DFT results

Ta2NbSi6 (C222), -1% biaxial strain in the (001) plane | SevenNet-l3i5 (machine-learned potential) | E(ε) − E(0) 2.845 meV atom⁻¹ | mean in-plane stress σ∥ (positive = tensile) -3.155 GPa
macedonite (O3PbTi), +1.5% isotropic strain within the (001) plane | DFT-PBEsol | E(ε) − E(0) 3.043 meV atom⁻¹ | mean in-plane stress σ∥ (positive = tensile) 2.735 GPa